Relaxed structures from a DFT study of Hhfac adsorbed on Rh(100)

They can include metastable forms and reference structures, such as a clean host or a free molecule. Learned potentials proposed many of the starting structures, and made any amorphous part.

A slab (C5F6H2O2Rh125), relaxed in rev-vdW-DF2 with the first 75 atoms held:
140
Lattice="13.4753 0 0 0 13.4753 0 0 0 25" pbc="T T F"
Rh 0 0 6
Rh 2.695 0 6
Rh 5.39 0 6
Rh 8.085 0 6
Rh 10.78 0 6
Rh 0 2.695 6
Rh 2.695 2.695 6
Rh 5.39 2.695 6
Rh 8.085 2.695 6
Rh 10.78 2.695 6
Rh 0 5.39 6
Rh 2.695 5.39 6
Rh 5.39 5.39 6
Rh 8.085 5.39 6
Rh 10.78 5.39 6
Rh 0 8.085 6
Rh 2.695 8.085 6
Rh 5.39 8.085 6
Rh 8.085 8.085 6
Rh 10.78 8.085 6
Rh 0 10.78 6
Rh 2.695 10.78 6
Rh 5.39 10.78 6
Rh 8.085 10.78 6
Rh 10.78 10.78 6
Rh 1.348 1.348 7.906
Rh 4.043 1.348 7.906
Rh 6.738 1.348 7.906
Rh 9.433 1.348 7.906
Rh 12.128 1.348 7.906
Rh 1.348 4.043 7.906
Rh 4.043 4.043 7.906
Rh 6.738 4.043 7.906
Rh 9.433 4.043 7.906
Rh 12.128 4.043 7.906
Rh 1.348 6.738 7.906
Rh 4.043 6.738 7.906
Rh 6.738 6.738 7.906
Rh 9.433 6.738 7.906
Rh 12.128 6.738 7.906
Rh 1.348 9.433 7.906
Rh 4.043 9.433 7.906
Rh 6.738 9.433 7.906
Rh 9.433 9.433 7.906
Rh 12.128 9.433 7.906
Rh 1.348 12.128 7.906
Rh 4.043 12.128 7.906
Rh 6.738 12.128 7.906
Rh 9.433 12.128 7.906
Rh 12.128 12.128 7.906
Rh 0 0 9.811
Rh 2.695 0 9.811
Rh 5.39 0 9.811
Rh 8.085 0 9.811
Rh 10.78 0 9.811
Rh 0 2.695 9.811
Rh 2.695 2.695 9.811
Rh 5.39 2.695 9.811
Rh 8.085 2.695 9.811
Rh 10.78 2.695 9.811
Rh 0 5.39 9.811
Rh 2.695 5.39 9.811
Rh 5.39 5.39 9.811
Rh 8.085 5.39 9.811
Rh 10.78 5.39 9.811
Rh 0 8.085 9.811
Rh 2.695 8.085 9.811
Rh 5.39 8.085 9.811
Rh 8.085 8.085 9.811
Rh 10.78 8.085 9.811
Rh 0 10.78 9.811
Rh 2.695 10.78 9.811
Rh 5.39 10.78 9.811
Rh 8.085 10.78 9.811
Rh 10.78 10.78 9.811
Rh 1.345 1.348 11.721
Rh 4.042 1.344 11.738
Rh 6.733 1.35 11.748
Rh 9.434 1.342 11.732
Rh 12.129 1.347 11.721
Rh 1.348 4.048 11.72
Rh 4.056 4.033 11.742
Rh 9.417 4.031 11.739
Rh 12.127 4.049 11.721
Rh 1.347 6.741 11.728
Rh 4.042 6.738 11.724
Rh 6.738 6.735 11.723
Rh 9.434 6.737 11.725
Rh 12.129 6.74 11.729
Rh 1.347 9.434 11.729
Rh 4.042 9.436 11.726
Rh 6.739 9.434 11.722
Rh 9.434 9.433 11.725
Rh 12.129 9.432 11.729
Rh 1.351 12.127 11.726
Rh 4.057 12.141 11.743
Rh 6.74 12.131 11.744
Rh 9.427 12.131 11.735
Rh 12.125 12.127 11.726
Rh 6.733 4.023 11.762
Rh 2.664 2.71 13.541
Rh 10.807 2.704 13.541
Rh 5.389 10.763 13.549
Rh 2.665 13.469 13.549
Rh 8.111 0 13.649
Rh 13.472 0 13.553
Rh 5.343 2.726 13.629
Rh 8.139 2.729 13.614
Rh 13.473 2.696 13.551
Rh 0 5.389 13.554
Rh 2.694 5.399 13.554
Rh 5.386 5.415 13.556
Rh 8.089 5.411 13.553
Rh 10.78 5.395 13.554
Rh 0.001 8.086 13.556
Rh 2.698 8.087 13.554
Rh 5.391 8.087 13.555
Rh 8.084 8.086 13.554
Rh 10.778 8.085 13.555
Rh 0.001 10.785 13.555
Rh 2.695 10.777 13.554
Rh 8.09 10.763 13.55
Rh 10.782 10.777 13.553
Rh 10.798 13.471 13.551
Rh 5.349 13.461 13.698
C 6.589 0.008 15.619
C 7.907 0.644 15.607
O 5.433 2.149 15.628
C 5.361 0.788 15.656
O 7.92 2.06 15.692
H 6.921 2.325 15.816
H 6.552 12.476 16.039
F 3.05 0.81 16.305
F 10.166 0.566 16.398
C 8.914 0.093 16.614
C 4.272 0.301 16.612
F 8.965 12.216 16.584
F 4.165 12.426 16.63
F 8.568 0.455 17.875
F 4.558 0.701 17.875

A slab (C5F6H2O2Rh125), relaxed in rev-vdW-DF2 with the first 75 atoms held:
140
Lattice="13.4753 0 0 0 13.4753 0 0 0 25" pbc="T T F"
Rh 0 0 6
Rh 2.695 0 6
Rh 5.39 0 6
Rh 8.085 0 6
Rh 10.78 0 6
Rh 0 2.695 6
Rh 2.695 2.695 6
Rh 5.39 2.695 6
Rh 8.085 2.695 6
Rh 10.78 2.695 6
Rh 0 5.39 6
Rh 2.695 5.39 6
Rh 5.39 5.39 6
Rh 8.085 5.39 6
Rh 10.78 5.39 6
Rh 0 8.085 6
Rh 2.695 8.085 6
Rh 5.39 8.085 6
Rh 8.085 8.085 6
Rh 10.78 8.085 6
Rh 0 10.78 6
Rh 2.695 10.78 6
Rh 5.39 10.78 6
Rh 8.085 10.78 6
Rh 10.78 10.78 6
Rh 1.348 1.348 7.906
Rh 4.043 1.348 7.906
Rh 6.738 1.348 7.906
Rh 9.433 1.348 7.906
Rh 12.128 1.348 7.906
Rh 1.348 4.043 7.906
Rh 4.043 4.043 7.906
Rh 6.738 4.043 7.906
Rh 9.433 4.043 7.906
Rh 12.128 4.043 7.906
Rh 1.348 6.738 7.906
Rh 4.043 6.738 7.906
Rh 6.738 6.738 7.906
Rh 9.433 6.738 7.906
Rh 12.128 6.738 7.906
Rh 1.348 9.433 7.906
Rh 4.043 9.433 7.906
Rh 6.738 9.433 7.906
Rh 9.433 9.433 7.906
Rh 12.128 9.433 7.906
Rh 1.348 12.128 7.906
Rh 4.043 12.128 7.906
Rh 6.738 12.128 7.906
Rh 9.433 12.128 7.906
Rh 12.128 12.128 7.906
Rh 0 0 9.811
Rh 2.695 0 9.811
Rh 5.39 0 9.811
Rh 8.085 0 9.811
Rh 10.78 0 9.811
Rh 0 2.695 9.811
Rh 2.695 2.695 9.811
Rh 5.39 2.695 9.811
Rh 8.085 2.695 9.811
Rh 10.78 2.695 9.811
Rh 0 5.39 9.811
Rh 2.695 5.39 9.811
Rh 5.39 5.39 9.811
Rh 8.085 5.39 9.811
Rh 10.78 5.39 9.811
Rh 0 8.085 9.811
Rh 2.695 8.085 9.811
Rh 5.39 8.085 9.811
Rh 8.085 8.085 9.811
Rh 10.78 8.085 9.811
Rh 0 10.78 9.811
Rh 2.695 10.78 9.811
Rh 5.39 10.78 9.811
Rh 8.085 10.78 9.811
Rh 10.78 10.78 9.811
Rh 1.35 1.348 11.729
Rh 4.042 1.349 11.729
Rh 6.737 1.345 11.726
Rh 9.432 1.349 11.721
Rh 12.134 1.346 11.721
Rh 1.351 4.042 11.728
Rh 4.043 4.042 11.729
Rh 6.737 4.046 11.726
Rh 9.433 4.04 11.721
Rh 12.133 4.043 11.72
Rh 1.348 6.737 11.724
Rh 4.046 6.737 11.726
Rh 9.429 6.737 11.738
Rh 6.75 6.752 11.743
Rh 12.118 6.751 11.742
Rh 1.345 9.433 11.723
Rh 4.044 9.434 11.722
Rh 6.741 9.435 11.744
Rh 9.435 9.428 11.748
Rh 1.347 12.129 11.725
Rh 4.043 12.129 11.725
Rh 6.742 12.122 11.735
Rh 9.427 12.129 11.732
Rh 12.116 12.112 11.739
Rh 12.108 9.428 11.762
Rh 10.79 0.027 13.541
Rh 8.079 5.361 13.548
Rh 10.795 5.359 13.542
Rh 5.372 8.084 13.549
Rh 0.005 0 13.554
Rh 5.386 0.001 13.553
Rh 8.081 0.018 13.551
Rh 2.696 2.696 13.556
Rh 5.395 2.696 13.555
Rh 8.085 2.692 13.553
Rh 10.781 2.693 13.551
Rh 13.474 2.695 13.554
Rh 0.008 5.389 13.554
Rh 2.697 5.393 13.554
Rh 5.387 5.39 13.554
Rh 10.811 8.038 13.629
Rh 0.024 8.081 13.556
Rh 2.697 8.086 13.555
Rh 0.021 10.784 13.553
Rh 2.696 10.78 13.554
Rh 5.373 10.785 13.55
Rh 10.814 10.835 13.614
Rh 2.695 13.473 13.555
Rh 8.071 8.044 13.696
Rh 8.085 10.806 13.651
O 10.232 8.132 15.627
C 8.092 9.292 15.617
C 8.732 10.608 15.609
C 8.87 8.062 15.654
O 10.148 10.618 15.692
H 10.41 9.617 15.816
H 7.086 9.257 16.037
F 8.891 5.754 16.312
F 8.658 12.868 16.398
F 7.031 6.87 16.629
C 8.381 6.976 16.613
C 8.183 11.617 16.616
F 6.831 11.669 16.586
F 8.778 7.268 17.876
F 8.546 11.271 17.876

A slab (C5F6H2O2Rh125), relaxed in rev-vdW-DF2 with the first 75 atoms held:
140
Lattice="13.4753 0 0 0 13.4753 0 0 0 25" pbc="T T F"
Rh 0 0 6
Rh 2.695 0 6
Rh 5.39 0 6
Rh 8.085 0 6
Rh 10.78 0 6
Rh 0 2.695 6
Rh 2.695 2.695 6
Rh 5.39 2.695 6
Rh 8.085 2.695 6
Rh 10.78 2.695 6
Rh 0 5.39 6
Rh 2.695 5.39 6
Rh 5.39 5.39 6
Rh 8.085 5.39 6
Rh 10.78 5.39 6
Rh 0 8.085 6
Rh 2.695 8.085 6
Rh 5.39 8.085 6
Rh 8.085 8.085 6
Rh 10.78 8.085 6
Rh 0 10.78 6
Rh 2.695 10.78 6
Rh 5.39 10.78 6
Rh 8.085 10.78 6
Rh 10.78 10.78 6
Rh 1.348 1.348 7.906
Rh 4.043 1.348 7.906
Rh 6.738 1.348 7.906
Rh 9.433 1.348 7.906
Rh 12.128 1.348 7.906
Rh 1.348 4.043 7.906
Rh 4.043 4.043 7.906
Rh 6.738 4.043 7.906
Rh 9.433 4.043 7.906
Rh 12.128 4.043 7.906
Rh 1.348 6.738 7.906
Rh 4.043 6.738 7.906
Rh 6.738 6.738 7.906
Rh 9.433 6.738 7.906
Rh 12.128 6.738 7.906
Rh 1.348 9.433 7.906
Rh 4.043 9.433 7.906
Rh 6.738 9.433 7.906
Rh 9.433 9.433 7.906
Rh 12.128 9.433 7.906
Rh 1.348 12.128 7.906
Rh 4.043 12.128 7.906
Rh 6.738 12.128 7.906
Rh 9.433 12.128 7.906
Rh 12.128 12.128 7.906
Rh 0 0 9.811
Rh 2.695 0 9.811
Rh 5.39 0 9.811
Rh 8.085 0 9.811
Rh 10.78 0 9.811
Rh 0 2.695 9.811
Rh 2.695 2.695 9.811
Rh 5.39 2.695 9.811
Rh 8.085 2.695 9.811
Rh 10.78 2.695 9.811
Rh 0 5.39 9.811
Rh 2.695 5.39 9.811
Rh 5.39 5.39 9.811
Rh 8.085 5.39 9.811
Rh 10.78 5.39 9.811
Rh 0 8.085 9.811
Rh 2.695 8.085 9.811
Rh 5.39 8.085 9.811
Rh 8.085 8.085 9.811
Rh 10.78 8.085 9.811
Rh 0 10.78 9.811
Rh 2.695 10.78 9.811
Rh 5.39 10.78 9.811
Rh 8.085 10.78 9.811
Rh 10.78 10.78 9.811
Rh 12.118 1.345 11.729
Rh 1.337 1.351 11.722
Rh 4.027 1.357 11.716
Rh 6.742 1.353 11.734
Rh 1.345 4.05 11.725
Rh 4.053 4.037 11.741
Rh 6.729 4.034 11.74
Rh 9.429 4.035 11.728
Rh 12.125 4.042 11.728
Rh 1.348 6.741 11.729
Rh 4.04 6.743 11.726
Rh 6.737 6.732 11.722
Rh 9.438 6.737 11.721
Rh 12.13 6.736 11.729
Rh 1.356 9.432 11.729
Rh 6.74 9.429 11.73
Rh 9.423 9.442 11.737
Rh 12.13 9.429 11.722
Rh 1.344 12.128 11.722
Rh 4.042 12.128 11.732
Rh 6.74 12.13 11.735
Rh 9.427 12.128 11.739
Rh 12.126 12.128 11.725
Rh 9.415 1.323 11.751
Rh 4.069 9.457 11.761
Rh 2.672 0.009 13.543
Rh 2.677 2.702 13.539
Rh 8.099 2.706 13.546
Rh 8.092 8.061 13.546
Rh 10.809 10.772 13.545
Rh 5.339 0.027 13.581
Rh 13.471 0.001 13.557
Rh 5.382 2.731 13.61
Rh 10.783 2.691 13.555
Rh 13.469 2.694 13.554
Rh 0 5.39 13.555
Rh 2.695 5.395 13.557
Rh 5.39 5.409 13.557
Rh 8.088 5.392 13.556
Rh 10.775 5.387 13.554
Rh 0.002 8.088 13.555
Rh 2.698 8.087 13.559
Rh 5.394 8.077 13.555
Rh 10.784 8.08 13.554
Rh 8.144 10.739 13.589
Rh 0.007 10.782 13.553
Rh 2.687 10.786 13.555
Rh 5.377 10.801 13.624
Rh 10.794 13.474 13.563
Rh 8.072 0.015 13.733
O 6.962 11.177 15.263
C 7.045 0.164 15.639
C 5.598 0.474 15.565
C 7.612 12.317 15.582
O 5.444 1.909 15.739
H 4.508 2.085 15.984
H 7.63 0.901 16.204
F 9.454 10.947 16.336
F 4.612 11.956 16.506
F 3.447 0.334 16.585
C 8.74 12.064 16.599
C 4.714 13.285 16.629
F 9.61 13.101 16.676
F 8.194 11.903 17.831
F 5.189 0.071 17.875
